Calculated properties

According to ωB97M-V/SMD//B3LYP-D4 with no outer waters, the aqueous [Zr(C₈H₄O₄)(OH)₂(H₂O)₃] complex (capped octahedral, singlet, ligand bound by 2 carboxyl O; ligand, in any protonation state: phthalate) has a HOMO energy of -9.469 eV, a lowest unoccupied molecular orbital (LUMO) energy (state may be diffuse) of 0.379 eV, a gas-to-solution transfer energy (continuum solvent model) of -165.9 kJ/mol and a dipole moment of 9.61 D.

At the ωB97M-V/SMD//B3LYP-D4 with no outer waters level, Ce(C₂O₄)(OH)(H₂O)₅⁺ (aq) (square antiprismatic, singlet, ligand bound by 2 carboxyl O; ligand, in any protonation state: oxalate) shows a HOMO energy of -10.041 eV, a lowest unoccupied molecular orbital (LUMO) energy (state may be diffuse) of -1.852 eV, a gas-to-solution transfer energy (continuum solvent model) of -675.9 kJ/mol and a dipole moment (origin at the center of mass) of 37.38 D.